| Formula | Symmetry | Case | Method | Remark | Result |
|---|---|---|---|---|---|
| TaW3GeSi7 | P4mm, No. 99 | niobium incorporated on the tungsten sublattice (Nb_W) (next to 10 Si), x_Nb = 16.7% | DFT-HSE06 | - | density of electronic states g(E) within roughly 0.4 eV on either side of the Fermi level 0.189 states/eV per atom |
| Y5ScAl4 | P4/mmm, No. 123 | - | DFT-PBEsol | - | density of electronic states g(E) within roughly 0.2 eV on either side of the Fermi level 0.662 states/eV per atom; Voigt–Reuss–Hill shear modulus 35.93 GPa; E_Hill 90.30 GPa; C11 88.28 GPa; C12 45.50 GPa; C13 53.56 GPa |
| CuIn5S4Se4 | P-42m, No. 111 | neutral missing indium atom (V_In) (next to 4 Se), 28-atom host supercell, chemical potentials taken from the elemental phases | DFT-HSE06 | doubtful: it includes the strain energy of another functional's geometry | energy of formation 3.68 eV |
| (001)-oriented GaVO4 surface | C2/m, No. 12 | film thickness 12.4 Å | HISS | - | theoretical electronic band gap 4.27 eV |
| (11-20)-oriented Ta2NbWC2 surface | P3m1, No. 156 | film thickness 4.6 Å | vdW-DF3-opt2 | doubtful: it includes the strain energy of another functional's geometry | surface formation energy 3.59 J m⁻² |
| VMo4 | C2/m, No. 12 | - | r²SCAN+SOC | - | density of electronic states g(E) within roughly 0.2 eV on either side of the Fermi level 0.501 states/eV per atom |
| ordered GaSe0.5S0.5 | R3m, No. 160 | 2D sheet, 1-layer | SevenNet-l3i5+D3(BJ) (machine-learned potential) | - | cleavage energy 0.30 J m⁻² |
| (100)-oriented CaRhBi2 surface | P4/nmm, No. 129 | film thickness 9.0 Å | r²SCAN+SOC | doubtful: it includes the strain energy of another functional's geometry | surface formation energy 0.48 J m⁻² |
| WMoSSe3 | - | indium incorporated on the tungsten sublattice (In_W) in a sheet, 1 out of 6 | r²SCAN+rVV10 | - | substitutional energy 3.91 eV |
| (110)-oriented Ti2CoGa surface | P4/mmm, No. 123 | film thickness 7.8 Å | r²SCAN+rVV10 | - | electron work function 4.31 eV |
| Mg2YSi2 | P2/m, No. 10 | tin incorporated on the silicon sublattice (Sn_Si), 1 out of 12 | DFT-PBEsol | - | substitutional energy 0.48 eV |
| ordered Ge2.5Si4.5C | Pm, No. 6 | - | DFT-r2SCAN | - | a-axis lattice constant 6.438 Å; unit cell dimension b 3.719 Å; lattice parameter c 12.30 Å |
| scheelite-type YVO4 | - | indium incorporated on the vanadium sublattice (In_V), 1 out of 4 | DFT-HSE06 | doubtful: it includes the strain energy of another functional's geometry | substitutional energy 8.22 eV |
| RuGaO4 | - | (001)-oriented film, thickness ≈ 8 Å, indexed as {101} in the underlying tetragonal cell | DFT-PBEsol | - | electron work function 5.92 eV |
| Fr2CrSe2 | Ibam, No. 72 | - | DFT-PBEsol | - | a-axis lattice constant 7.452 Å; unit cell dimension b 14.57 Å; lattice parameter c 6.699 Å |
| In5GaP3As3 | Pmm2, No. 25 | tellurium incorporated on the phosphorus sublattice (Te_P) (site 3 of 3), 1 out of 6 | DFT (LDA) | doubtful: it includes the strain energy of another functional's geometry | substitutional energy 0.56 eV |
| BaCu3InS4 | Ama2, No. 40 | cadmium incorporated on the indium sublattice (Cd_In), 1 out of 4 | DFT-r2SCAN | - | substitutional energy 0.43 eV |
| ordered Ni7Ga0.5Al0.5 | P4/mmm, No. 123 | neutral missing nickel atom (V_Ni) (site 2 of 5), 32 atoms per supercell | DFT-r2SCAN | - | density of electronic states g(E) within roughly 0.4 eV on either side of the Fermi level 0.913 states/eV per atom; spin polarization near the Fermi level -62.90 %; total spin moment ms of the cell 15.81 μB; highest spin magnetic moment among all atomic sites 0.927 μB |
| Sr2AgCuAs2 | P-6m2, No. 187 | bismuth incorporated on the arsenic sublattice (Bi_As) (next to 3 Ag), 1 out of 24 | HSE12 | - | theoretical widest gap in the density of states around EF 0.815 eV; theoretical energy separation between the highest filled and lowest empty states 0.815 eV |
| Ta2Ru3Pd3 | Pmmm | Ni substituting for Pd (next to 2 Pd, 6 Ru and 4 Ta), 1 in 12 | DFT-r2SCAN | - | substitutional energy 0.15 eV |
| (111)-oriented Y3Al surface | Pm-3m, No. 221 | film thickness 8.2 Å | DFT-HSE06 | - | theoretical electronic band gap 0.00 eV |
| (100)-oriented PdAg3 surface | Pmmn, No. 59 | film thickness 9.3 Å | r²SCAN+SOC | - | density of electronic states g(E) within roughly 0.2 eV on either side of the Fermi level 0.304 states/eV per atom |
| LiNbO3-type ZnSnO3 | - | - | SevenNet-l3i5+D3(BJ) (machine-learned potential) | - | ΔEf -1.61 eV/atom |
| ZrNi3Ge2Si2 | Pm, No. 6 | neutral missing germanium atom (V_Ge) (10-fold site), 32 atoms per supercell | DFT-HSE06 | - | density of electronic states g(E) within roughly 0.4 eV on either side of the Fermi level 0.284 states/eV per atom |